Computed values

formula	system	theory	remark	result
N in an interstitial site at the Si-terminated CoSi$_{2}$(111)–Ru(0001) coincidence boundary	1 solute per 0.86 nm², 7:13 surface unit cell match, twist angle 5.2°, Ru strain 2% and 2%	RPBE	the same calculation in r2SCAN missed its lab check; an idealized interface, with no sites tried inside the Ru; the conductor would break within itself first	Rice-Wang change in the work of separation per solute atom (negative if embrittling) (solute on the CoSi2 fracture surface) -0.28 eV
Cu at an Al site of the [1-10] Σ3 (112) symmetric tilt grain boundary in ordered L1_2 Al$_{3}$Sc	one segregated atom for every 1.64 nm² of boundary	PBEsol	not checked against measurements; the cut leaves faces that lie above the crystal's plain ones	Rice-Wang change in the work of separation per solute atom (negative if embrittling) (solute left where the cleavage finds it) 0.39 eV